compound; functional; remark; reaction energy (electronic) [eV]; reaction free energy ΔG(T = 200 °C, pi = 1 bar for each gas) [eV]; reaction free energy ΔG(T = 300 °C, pi = 1 bar for each gas) [eV]; reaction free energy ΔG(T = 400 °C, pi = 1 bar for each gas) [eV]
overall reaction MoOCl4(g) + (4/3) NH3(g) → Mo(s) + (2/3) N2(g) + (1/2) O2(g) + 4 HCl(g); RPBE//rev-vdW-DF2; this method missed its lab check, putting depositions too far uphill; 4.11; 1.90; 1.52; 1.15
reaction IrCp(CO)2(g) + 5/2 N2H4(g) → Ir(s) + 5 HCN(g) + 2 CO(g) + 5 H2(g); RPBE//rev-vdW-DF2; this method missed its lab check, putting depositions too far uphill; 5.71; -1.54; -2.74; -3.95